ωB97M-V//ωB97X-D3(BJ) run on the gas-phase dissociation Si(NH2)(OMe) → Si(OMe) + NH2 (remark: not checked against measurements) finished: bond strength (BDE, 0 K) = 4.52 eV
PBE0-D3(BJ)//ωB97X-D3(BJ) run on gas-phase dissociation GaMe(AsH3) → Ga(AsH3) + CH3 (remark: not checked against measurements) finished: bond strength (BDE, 0 K) = 2.48 eV